Computed values

protolytic elimination of HCl from MoH$_3$Cl + H$_2$ to form MoH$_4$ in the gas phase by PBE0-D3(BJ)//ωB97X-D3(BJ) (remark: the same calculation in ωB97M-V missed its lab check on activation energies; the saddle lies below the separated products) -> transition-state enthalpy relative to the separated reactants at 298 K for the triplet pathway 128.3 kJ mol⁻¹
gas-phase ligand exchange Al(CH3)2Cl + Si(CH3)3(N(CH3)2) → Al(N(CH3)2)(CH3)Cl + Si(CH3)4 by PW6B95-D3(BJ)//ωB97X-D3(BJ) (remark: not checked against measurements) -> activation enthalpy at 298 K relative to the separated reactants on the singlet surface 45.1 kJ mol⁻¹
protolytic elimination of H$_2$ from SiHI$_2$N(CH$_3$)$_2$ + HI to form SiI$_3$N(CH$_3$)$_2$ in the gas phase by PW6B95-D3(BJ)//ωB97X-D3(BJ) (remark: the same calculation in ωB97M-V missed its lab check on activation energies) -> activation enthalpy at 298 K relative to the separated reactants on the singlet surface 131.8 kJ mol⁻¹
the gas-phase protolysis SiCl2(CH3)2 + HCl → SiCl3CH3 + CH4 by ωB97M-V//ωB97X-D3(BJ) (remark: this method missed its lab check on activation energies) -> activation enthalpy at 298 K relative to the separated reactants on the singlet surface 184.3 kJ mol⁻¹
the gas-phase protolysis Co(CH2CHCH2)(CO)3 + HN(CH3)2 → Co(N(CH3)2)(CO)3 + CH3CHCH2 by r2SCAN-D4//ωB97X-D3(BJ) (remark: the same calculation in ωB97M-V missed its lab check on activation energies) -> transition-state enthalpy relative to the separated reactants at 298 K for the triplet pathway 157.4 kJ mol⁻¹
vapor-phase abstraction reaction of IrH(CO)$_4$ with chlorine atoms producing Ir(CO)$_4$ and HCl by r2SCAN-D4//ωB97X-D3(BJ) (remark: the same calculation in ωB97M-V missed its lab check on activation energies; strong spin-orbit coupling is left out) -> activation enthalpy at 298 K relative to the separated reactants on the doublet surface -67.6 kJ mol⁻¹
the gas-phase protolysis MnCp2 + CH3SH → Mn(CH3S)Cp + CpH by r2SCAN-D4//ωB97X-D3(BJ) (remark: the same calculation in ωB97M-V missed its lab check on activation energies; the saddle lies below the separated products; a ground state's spin is unsure) -> activation enthalpy at 298 K (from separated reactants, sextet path) -7.0 kJ/mol
ligand redistribution SiF(CH$_3$)$_3$(g) + Al(CH$_3$)$_3$(g) → Si(CH$_3$)$_4$(g) + Al(CH$_3$)$_2$F(g) by PW6B95-D3(BJ)//ωB97X-D3(BJ) (remark: not checked against measurements) -> activation enthalpy at 298 K relative to the separated reactants on the singlet surface 62.2 kJ mol⁻¹